Computed values

We ran r²SCAN on a silver-for-zinc substitution (AgZn) (3-fold site) in Zn2SnSiO6 (R3, #146) (sublattice concentration 1/8) and found that its substitution energy is 4.05 eV.

When a germanium-for-indium substitution (GeIn) in LiInBr2I2 (P2/m, #10) (sublattice concentration 1/4) is calculated with PBE+D3(BJ), the substitution energy is 1.39 eV.

We ran vdW-DF on a bismuth-for-molybdenum substitution (BiMo) (site 1 of 4) in Mo4S5Se3 (P3m1, #156) (sublattice concentration 1/12) (remark: doubtful: it includes the strain energy of another functional's geometry) and found that its substitution energy is 5.04 eV.

We ran r2SCAN+rVV10 on a gold-for-zinc substitution (AuZn) in Mg2ZnO3 (P2/m, #10) (sublattice concentration 1/8) (remark: doubtful: it includes the strain energy of another functional's geometry) and found that its substitution energy is 5.40 eV.

When substitutional iron (FeW) in bcc W (sublattice concentration 1/32) is calculated with SCAN (remark: doubtful: it includes the strain energy of another functional's geometry), the substitution energy is 0.65 eV.

We ran MACE-MPA-0 (machine-learned potential) on O substituting for N in NbZrN2 (P-6m2) (1 in 18) and found that its substitution energy is -1.15 eV.

When a lead-for-indium substitution (PbIn) (site 4 of 4) in In2GaN3 (P3m1, #156) (sublattice concentration 1/12) is calculated with r²SCAN (remark: doubtful: it includes the strain energy of another functional's geometry), the substitution energy is 2.27 eV.

When a mercury-for-indium substitution (HgIn) in InGaAl2P4 (Pm, #6) (sublattice concentration 1/4) is calculated with revPBE+D3(BJ) (remark: doubtful: it includes the strain energy of another functional's geometry), the substitution energy is 1.57 eV.

When a tin-for-arsenic substitution (SnAs) (next to 4 Al) in InGaAl4As6 (P2, #3) (sublattice concentration 1/12) is calculated with DFT-LDA (remark: doubtful: it includes the strain energy of another functional's geometry), the substitution energy is 2.11 eV.

We ran rev-vdW-DF2 on a scandium-for-zirconium substitution (ScZr) in C14 ZrOs2 (sublattice concentration 1/12) (remark: doubtful: it includes the strain energy of another functional's geometry) and found that its substitution energy is 0.06 eV.

We ran r²SCAN on a calcium-for-barium substitution (CaBa) in BaPtSi3 (I4mm, #107) (sublattice concentration 1/5) and found that its substitution energy is -0.06 eV.

We ran optB88-vdW on Bi substituting for Se (next to 1 Sn and 2 Ti) in TiSnSe4 (P2/m) (1 in 16) (remark: doubtful: it includes the strain energy of another functional's geometry) and found that its substitution energy is -0.01 eV.

When substitutional phosphorus (PGe) in diamond-cubic Ge (sublattice concentration 1/32) is calculated with GGA-PBE, the substitution energy is 0.52 eV.

When a calcium-for-barium substitution (CaBa) in tetragonal BaNi2P4 (sublattice concentration 1/4) is calculated with GGA-PBEsol, the substitution energy is 0.62 eV.

When P substituting for Te (site 1 of 3) in Cd4SeTe3 (P3m1) (1 in 12) is calculated with PET-OMat-S+D3(BJ) (machine-learned potential), the substitution energy is 1.07 eV.

When a cobalt-for-platinum substitution (CoPt) in K2PtC2 (P-3m1, #164) (sublattice concentration 1/6) is calculated with PET-OMat-S (machine-learned potential), the substitution energy is 2.34 eV.

When a gallium-for-silicon substitution (GaSi) (site 2 of 4) in TiPt3Si4 (Pm, #6) (sublattice concentration 1/16) is calculated with WC (remark: doubtful: it includes the strain energy of another functional's geometry), the substitution energy is 0.15 eV.

We ran DFT-LDA on Nb substituting for Mo (site 1 of 3) in WMo3Se8 (Pmm2) (1 in 6) (remark: doubtful: it includes the strain energy of another functional's geometry) and found that its substitution energy is -0.43 eV.

When a sodium-for-zirconium substitution (NaZr) in ZrTa4C5 (R-3m, #166) (sublattice concentration 1/4) is calculated with GGA-PBE, the substitution energy is 4.66 eV.

When a fluorine-for-oxygen substitution (FO) (next to 1 Ga and 3 In) in InGaZnO4 (R3m, #160) (sublattice concentration 1/16) is calculated with GGA-PBE, the substitution energy is -0.18 eV.

We ran r²SCAN on Zn substituting for Ga in Sc2GaAlO6 (R3) (1 in 4) and found that its substitution energy is 3.16 eV.

We ran PET-OMAD-S (machine-learned potential) on a cadmium-for-aluminum substitution (CdAl) in InAlSb2 (R3m, #160) (sublattice concentration 1/7) and found that its substitution energy is 0.42 eV.

We ran vdW-DF on a tin-for-niobium substitution (SnNb) in HfTaNbC3 (I4mm, #107) (sublattice concentration 1/5) (remark: doubtful: it includes the strain energy of another functional's geometry) and found that its substitution energy is 5.74 eV.

We ran MACE-MPA-0 (machine-learned potential) on a cadmium-for-gallium substitution (CdGa) in GaBP2 (P-4m2, #115) (sublattice concentration 1/8) and found that its substitution energy is 1.16 eV.

When a gallium-for-silicon substitution (GaSi) in La2FeCoSi2 (P-4m2, #115) (sublattice concentration 1/8) is calculated with GGA-PBE, the substitution energy is 0.96 eV.

When Li substituting for Sn in alpha-SnO (P4/nmm) (1 in 16) is calculated with PET-OMat-S (machine-learned potential) (remark: doubtful: it includes the strain energy of another functional's geometry), the substitution energy is -1.08 eV.

When Zn substituting for In in InAl3O6 (R3) (1 in 4) is calculated with DFT-LDA (remark: doubtful: it includes the strain energy of another functional's geometry), the substitution energy is 1.88 eV.

When a hydrogen-for-oxygen substitution (HO) in Ag2O (P42/nnm, #134) (doped at 1 in 8, biaxially strained by -1.6% in the (001) plane) is calculated with DFT-LDA (remark: doubtful: it includes the strain energy of another functional's geometry), the substitution energy is 1.20 eV.

When N substituting for C (site 4 of 4) in Sn2Si3C4Ge (Cm) (1 in 12) is calculated with GGA-PBEsol, the substitution energy is -0.54 eV.

When Al substituting for Si in Sc4Ir7Si6 (Im-3m) (1 in 12) is calculated with GGA-PBEsol (remark: doubtful: it includes the strain energy of another functional's geometry), the substitution energy is 0.74 eV.

When a calcium-for-magnesium substitution (CaMg) in Mg8SiGe3 (Pm-3m, #221) (sublattice concentration 1/16) is calculated with GGA-PBE (remark: doubtful), the substitution energy is -0.30 eV.

We ran PBE+D3(BJ) on an iodine-for-tellurium substitution (ITe) (site 1 of 2) in Sn2SSeTe2 (P3m1, #156) (sublattice concentration 1/8) and found that its substitution energy is -0.81 eV.